Calculated properties

| Crystal | Space group | System | Theory | Holes' deformation potential [eV] |
|---|---|---|---|---|
| InTiTaO₆ | P4₂nm, #102 | temperature: 300, bands: hse06, carriers: holes, doping: 19 | strained cells' levels (r²SCAN, without spin-orbit coupling) | 1.5 |
| BeO | Pnnm, #58 | temperature: 300, bands: hse06, carriers: holes, doping: 19 | strained cells' levels (r²SCAN, without spin-orbit coupling) | 2.7 |